DFT results

Task: estimate the r2SCAN result for RhRu5 (C2/m) (under biaxial strain of -1.2% in the (001) plane).
Answer: longest Rh bond length in the first coordination shell 2.733 Å and strain perpendicular to the (001) plane 0.903 %

Q: What does PBEsol give for Rh3Co13 (Cmm2)?
A: The longest Rh bond length in the first coordination shell is 2.636 Å.

Task: estimate the PBEsol result for RhCoRu2Ni2 (Cm) (at 16 GPa).
Answer: longest Rh bond length in the first coordination shell 2.600 Å and ΔV/V_0 -5.042 %

Task: estimate the r2SCAN result for Al5Ni2RhCo2 (Amm2) (under biaxial strain of -0.5% in the (010) plane).
Answer: longest Rh bond length in the first coordination shell 2.900 Å and strain perpendicular to the (010) plane 0.295 %

Q: What does r2SCAN give for Sn2Rh (Cmce) (uniaxial [100] strain of -1%)?
A: The longest Rh bond length in the first coordination shell is 2.887 Å and the mean lateral strain ε_lat is 0.283 %.